{"compound": "tetragonal Ti₅In₄Al (101) surface", "space_group": "P4/mmm", "system": "11.6 Å slab", "method": "DFT (LDA)", "E_vac − E_F [eV]": 3.85}
{"compound": "tetragonal CrRh₃ (100) surface", "space_group": "I4/mmm", "system": "5.6 Å slab", "method": "DFT (r2SCAN)", "remark": "doubtful", "E_vac − E_F [eV]": 4.73}
{"compound": "NiCu", "space_group": "C2/m", "system": "(001) surface, 8.5 Å film", "method": "DFT-PBEsol", "E_vac − E_F [eV]": 4.73}
{"compound": "tetragonal MnFe₂PdNi₂ (110) surface", "space_group": "P4mm", "system": "7.4 Å slab", "method": "DFT-PBEsol", "E_vac − E_F [eV]": 4.58}
{"compound": "tetragonal Rh₂CoSn (100) surface", "space_group": "I4/mmm", "system": "8.0 Å slab", "method": "DFT-PBEsol", "E_vac − E_F [eV]": 4.72}
{"compound": "monoclinic Ca₃Pd₂Sn₃ (010) surface", "space_group": "C2/m", "system": "4.6 Å slab", "method": "HSE12s", "E_vac − E_F [eV]": 3.44}
{"compound": "monoclinic Ti₂Mo₆Al (001) surface", "space_group": "C2/m", "system": "9.6 Å slab", "method": "DFT (r2SCAN)", "E_vac − E_F [eV]": 3.59}
{"compound": "TiMoC", "system": "(11-20) film, about 8 Å thick, with Zr for the outermost Ti", "method": "DFT-PBEsol", "E_vac − E_F [eV]": 3.13}